B3LYP-D4/C-PCM run on transition state in the aqueous oxidation of the Ge-H bond of GeH(SiH3)2-H (a cluster model of SiGe) by HO2⁻, 3 further explicit waters, etchant at 1 mol/L, one-step oxidation; at this point: Ge-O forms, H-O forms, Ge-H breaks, O-O breaks and H transfer finished: Ge–H distance to the leaving group = 1.657 Å, absolute value of the imaginary frequency = 798 cm-1, d(Ge–O) of the forming bond = 2.746 Å, attack angle relative to the bond to the leaving group = 20 degrees
ωB97X-D3(BJ) run on oxidative addition Ru(tmm)(CO)2(g) + GeH4(g) → RuH(GeH3)(tmm)(CO)2(g), tmm: trimethylenemethane (remark: a species has a lower, rearranged form; the bond is only partly broken in the product) finished: distance in the product between the formerly bonded Ge and H atoms = 1.80 Å, Ge–H Mayer bond order in the product (broken bond) = 0.39, Ru-Ge distance in the product (new bond) = 2.54 Å, Mayer bond order (MBO) of the newly formed Ru–Ge bond in the product = 0.58, Ru-H distance in the product (new bond) = 1.65 Å, Mayer bond order (MBO) of the newly formed Ru–H bond in the product = 0.52